{"formula": "fluorinated (-111) surface of monoclinic HfO2 with 18.3 F atoms per nm²", "case": "reaction Hf(HCOO)* + 3 F* → Hf vacancy + HfF3(HCOO)(g) at a top Hf atom (originally bonded to 6 F; already out on the surface, 6.3 Å from its lattice site), in a rebuilt form of the surface, 1.31 nm² cell", "xc": "rev-vdW-DF2//r2SCAN+rVV10", "remark": "not checked against measurements; includes a rearrangement of the surface; the surface has many rebuilt forms, and lower ones may exist; the surface is metastable, as it has a lower form", "desorption energy (E_des) of the etch product [eV]": 2.28}
{"formula": "gallium nitride", "case": "Li on the Ga site complexed with Si on the Ga site (LiGa–SiGa), charge -1, atom: N with 1 Si at 1.72 Å, 2 Ga at 1.93 Å and 1 Li at 2.13 Å, 1.7 Å from the defect", "xc": "PBEsol ΔSCF on r2SCAN geometries", "remark": "such values missed their lab check", "N 1s core-level shift relative to the perfect crystal [eV]": -0.78}
{"formula": "gallium arsenide", "case": "Ga-on-As antisite complexed with a H interstitial defect (Ga_As–H_i), net spin 0 μB at charge +1 and 1 μB at charge 0", "xc": "HSE06", "remark": "the spin is unsure", "(+/0) level relative to the valence band maximum [eV]": 0.21, "(+/0) level's depth below the conduction band minimum [eV]": 1.14}
{"formula": "amorphous oxide of In and Zn in the atomic ratio 1:5", "case": "In atom (bonded to 4 O at 2.05 to 2.11 Å), defect-free, quenched sample 5", "xc": "r2SCAN", "remark": "such values missed their lab check, which had only other elements; a learned potential made the glass", "C_Q (e²qQ/h) of ¹¹⁵In [MHz]": -209, "η (EFG)": 0.29}
{"formula": "dissociation of adsorbed CH3OH into adsorbed CH3O and H on Ru(10-15) with 1.8 preadsorbed ethylbenzene molecules per nm²", "case": "1.69 nm² cell, PhEt: ethylbenzene", "xc": "harmonic transition-state theory on RPBE//rev-vdW-DF2", "base-10 logarithm of the per-site reverse rate constant in s⁻¹ at 300 °C and unit coverages": 3.6}
{"formula": "P vacancy with added O near the interface of Al2O3 on In-terminated InP(001)", "case": "2.0 Å into the InP from interface 1, the upper cation-terminated (001) face of InP against Al2O3", "xc": "r2SCAN", "remark": "one site in one model; includes a wider rearrangement of the stack; the same calculation in HSE06 missed its lab check", "(+1/-1) charge transition level above the VBM of InP [eV]": 0.74}
{"formula": "diffusion of the pair of substitutional Pd and a vacancy on Ni sites along the Σ3 (111)[1-10] symmetric tilt grain boundary in CsCl-type NiAl", "xc": "r2SCAN", "remark": "not checked against measurements", "E_seg relative to the same defect in bulk NiAl (negative = bound) [eV]": -0.43}
{"formula": "a free-standing (0001) film of 7 cation layers cut from wurtzite (P63mc) AlN", "case": "2×2 cell, with 3 × (OH⁻ added on the positive face and H⁺ added on the negative face), doped with 1 Sc for Al per 33 Å² cell, dopants in the middle layers", "xc": "PBEsol on r2SCAN+rVV10 geometries", "remark": "not checked against measurements; sensitive to the arrangement of H; its sign can depend on which middle layer the dopants took", "dopant-induced shift in the vacuum-level step ΔE_vac (P+ surface minus P− surface) [eV]": -0.07}
{"formula": "Si3H8* dissociating into SiH3SiHSiH3* and H* on Ni/Si-terminated NiSi (111) precovered with 1.9 1-dimethylamino-2-propoxide per square nanometre", "case": "1.54 nm² cell, dmap: 1-dimethylamino-2-propoxide", "xc": "RPBE//rev-vdW-DF2", "remark": "the layer rearranges into a lower form than its reference; the layer has a lower arrangement that the search missed", "reverse activation barrier from the separately adsorbed products [eV]": 1.33}
{"formula": "ordered InAs0.25P0.75", "sg": "P-43m", "case": "Br on the P site (BrP), an ordered alloy, with the pure elements as reservoirs", "xc": "rev-vdW-DF2 with HSE06 band edges", "remark": "not checked against measurements", "defect formation energy with E_F halfway between the VBM and CBM [eV]": 0.06, "ground-state defect charge for E_F − E_V = E_g/2 [e]": 2}
{"formula": "amorphous oxide of In and Ga in the atomic ratio 1:2", "case": "O atom (bonded to 3 Ga; 3.04 Å from the defect) at an O vacancy (charge 0; the missing O was bonded to 1 In and 2 Ga; nearest metals Ga at 1.5 Å, In at 1.9 Å, Ga at 2.4 Å, In at 3.2 Å and Ga at 3.6 Å)", "xc": "r2SCAN", "remark": "such values missed their lab check; a learned potential made the glass", "electric quadrupole coupling constant C_Q of the O-17 nucleus [MHz]": 5.47, "η (EFG)": 0.44}
{"formula": "beta-silicon nitride", "sg": "P6_3/m", "case": "P on the Si site complexed with P on the Si site (PSi–PSi), net spin 1 μB at charge +1 and 0 μB at charge 0, in a metastable form at charge 0", "xc": "HSE06", "remark": "one charge is never the lowest (negative U); such barriers missed their lab check, and real ones can be far lower", "classical electron capture barrier at charge +1 from the configuration coordinate diagram [eV]": 0.72, "Marcus-theory energy barrier to electron capture, initial charge +1 [eV]": 0.30, "hole capture barrier E_b (classical, CCD, initial charge state q = 0) [eV]": 0.61, "Marcus activation energy for hole capture by the defect in charge state 0 [eV]": 0.41}
{"formula": "zincblende Si0.5Ge0.5", "sg": "F-43m", "case": "Mn interstitial defect (Mn_i), an ordered alloy, charge 0, spin 3/2, about C3v symmetry, nucleus: Si with 4 Ge at 2.38 to 2.40 Å, 4.64 Å from the atom with the most spin, mean of 3 alike", "xc": "HSE06", "remark": "the ground state is unsure", "atomic spin population (Voronoi partitioning) [electrons]": -0.004, "s-projected spin magnetization within the atom's PAW sphere [electrons]": 0.001, "N_p↑ − N_p↓ in the atom's PAW sphere [electrons]": 0.003, "atomic d spin population ρ_d (PAW sphere) [electrons]": -0.001}
{"formula": "N vacancy close to the GaN(1-100)/Si3N4 interface", "case": "2.5 Å into the amorphous Si3N4 from interface 2, at a site bonded to 3 Si", "xc": "TASK", "remark": "one site in one model; one charge is only metastable; the same calculation in HSE06 missed its lab check", "(0/-1) charge transition level above the VBM of GaN [eV]": 3.59}
{"formula": "ligand-exchange pathway from GeH2Cl2 + SiH4 to GeH3Cl + SiH3Cl in the gas phase", "xc": "transition-state theory with Eckart tunneling on r2SCAN-D4//ωB97X-D3(BJ)", "remark": "not checked against measurements", "log10 k_HPL at 100 °C (k in cm³/molecule/s)": -34.1, "log10 k_HPL at 200 °C (k in cm³/molecule/s)": -29.6, "log10 k_HPL at 300 °C (k in cm³/molecule/s)": -26.6, "log10 k_HPL at 400 °C (k in cm³/molecule/s)": -24.4}
{"formula": "Cu", "sg": "Fm-3m", "case": "dissolved Os", "xc": "optB86b-vdW on r2SCAN geometries", "remark": "the same calculation in r2SCAN missed its lab check on differences between solutes", "equilibrium activation enthalpy of vacancy-assisted diffusion, with its most stable site as the zero of energy [eV]": 2.57}
{"formula": "SiH4 adsorbed on Si-terminated Mo3Si(110) precovered with 3.7 PF3 per nm²", "case": "1.35 nm² cell", "xc": "rev-vdW-DF2", "remark": "the layer rearranges into a higher form than its reference, and a lower one may exist", "shortest interfacial Si–Mo bond, adsorbate Si to surface Mo [Å]": 2.65, "shortest silicon-silicon bond from adsorbate to surface [Å]": 2.76, "shortest interfacial H–Mo bond, adsorbate H to surface Mo [Å]": 1.81, "maximum Si-H bond length within the adsorbate [Å]": 1.71}
{"formula": "amorphous oxide of Ga and Zn in the atomic ratio 1:2", "case": "Zn atom (bonded to 4 O; 2.76 Å from the defect) at interstitial H (charge -1; as a hydroxyl; nearest metals Ga at 2.3 Å, Zn at 2.4 Å, Ga at 2.6 Å, Ga at 2.7 Å and Zn at 2.8 Å)", "xc": "r2SCAN", "remark": "not checked against measurements; a learned potential made the glass; it may ionize in a larger cell; metals trap two of the electrons, and in HSE06 such forms are almost never as stable as charge +1; without the cell's charged background, about 0.2 eV higher per unit of positive charge; with the core hole its sign may differ", "initial-state Zn 1s binding energy relative to the average for zinc in the defect-free film [eV]": 0.45, "ΔE_B(Zn 1s, initial state) with respect to the same site in the defect-free cell [eV]": 0.15}
{"formula": "earliest intermediate in the H2O2 oxidation, in water, of the Ga-P linkage of the GaP cluster model Ga(OH)2(H2O)-PH2", "case": "2 further explicit waters, etchant at 1 mol/L, multistep oxidation; at this point: with the bond whole and a new group other than water on the metal", "xc": "ωB97M-V/SMD//B3LYP-D4", "Ga-P WBO (bond to leaving group)": 0.97, "intrinsic atomic orbital partial charge on the central gallium atom [e]": 1.10, "IAO partial charge of the leaving phosphorus atom [e]": -0.20}
{"formula": "IGZO", "sg": "P2/m", "case": "Li on the Zn site complexed with Mg on the Zn site (LiZn–MgZn), Ga and Zn ordered in rows, charge +1, spin 1, about Cs symmetry, nucleus: O with 1 Li at 1.92 Å and 3 In at 2.14 to 2.15 Å, 2.84 Å from the atom with the most spin", "xc": "r2SCAN on HSE06 geometries", "C_Q(¹⁷O) [MHz]": 2.22, "atomic spin population (Voronoi partitioning) [electrons]": 0.105}
{"formula": "monoclinic hafnia", "sg": "P2_1/c", "case": "La on the Hf site complexed with Zr on the Hf site (LaHf–ZrHf), charge +1, spin 1, about C1 symmetry, nucleus: Hf with 7 O at 2.00 to 2.30 Å, 3.98 Å from the atom with the most spin", "xc": "HSE06", "atomic spin population (Voronoi partitioning) [electrons]": -0.013, "s-projected spin magnetization within the atom's PAW sphere [electrons]": -0.001, "atomic d spin population ρ_d (PAW sphere) [electrons]": -0.013}
{"formula": "initially bare (100) surface of ZrN after replacing 7.2 N per nm² with 3 F each", "case": "reaction N(surface) + 3 HF(g) → 3 F(surface) + NH3(g), 0.84 nm² cell", "xc": "RPBE//r2SCAN+rVV10", "remark": "not checked against measurements; a rebuilt layer, which a real surface needn't reach", "ΔE_r averaged over coverage from 0 to this value [eV]": -3.05, "ΔE_r averaged over the coverage interval starting at 4.8 nm⁻² and ending at this coverage [eV]": -2.28}
{"formula": "decomposition of surface-bound MoI4 to surface-bound MoI3 and I on Mo(110) with 3.6 coadsorbed C2H5 per nm²", "case": "1.12 nm² cell", "xc": "harmonic transition-state theory on RPBE//rev-vdW-DF2", "remark": "an adsorbed state may be short-lived; it may split as it lands; the barrier may be too high, as the path starts above the reactants' lowest state; the saddle has no imaginary mode on a rigid slab; the layer rearranges into a higher form than its reference, and a lower one may exist; may be too fast, as any rise to the separated fragments isn't counted", "log10 of the forward rate constant in s⁻¹ at 200 °C": 10.5, "log10 of the forward rate constant in s⁻¹ at 300 °C": 10.8, "log10 of the forward rate constant in s⁻¹ at 400 °C": 11.1}
{"formula": "one F atom on free-standing pristine monolayer 1H-MoS2", "xc": "r2SCAN+rVV10", "remark": "bonds of the sheet break open; the atom probably desorbs more easily than it passes", "ΔZPE (transition state minus adsorbed state) for passage through the sheet [eV]": 0.03}